We ran r2SCAN+rVV10 on Lu,Nb co-doped antipolar orthorhombic Pbca HfO₂ with 12.5% Lu and 12.5% Nb on the cation sites (stress-free, one quasi-random Hf24Lu4Nb4O64 cell) and found that its effective CN of Lu is 6.8, its average bond length of Lu is 2.222 Å, its effective CN of Hf is 6.8, its average bond length of Hf is 2.134 Å, its effective CN of Nb is 6.6 and its average bond length of Nb is 2.047 Å.

When Cd on Si's site in diamond cubic Si (Fd-3m) is calculated with DD-RSH-CAM, the most positive thermodynamically stable charge state is 1 e.